Computed values

Within r2SCAN+U, Ba8Sr2Mg2Al2OsTa2W3O30 (Immm) is found to have a bulk modulus of 160 GPa.

Sc2ZnC2 (#139) was studied in r2SCAN meta-GGA, where its bulk modulus equals 127 GPa.

TaV2O4F2 (#136) was studied in r2SCAN meta-GGA, where its bulk modulus equals 176 GPa.

RaBa2Cu2O5 (#63) was studied in r2SCAN+U, where its bulk modulus equals 89 GPa.

Ra6Pt2TlBi (#26) was studied in r2SCAN+rVV10, where its bulk modulus equals 25 GPa.

CuSbSe (#60) was studied in r2SCAN+rVV10, where its bulk modulus equals 60 GPa.

Within r2SCAN meta-GGA, Cu3Ag3PbSn3Si6P12 (#160) is found to have a bulk modulus of 71 GPa.

CaAgBiTe3 (#160) was studied in r2SCAN+rVV10, where its bulk modulus equals 45 GPa.

CrWO5 (#85) was studied in r2SCAN+U, where its bulk modulus equals 44 GPa.

Bi6IrO12 (#148) was studied in r2SCAN meta-GGA, where its bulk modulus equals 76 GPa.

Zr3W3Sb4Te10 (#160) was studied in r2SCAN+rVV10, where its bulk modulus equals 98 GPa.

YTc2Si2 (#139) was studied in r2SCAN+rVV10, where its bulk modulus equals 154 GPa.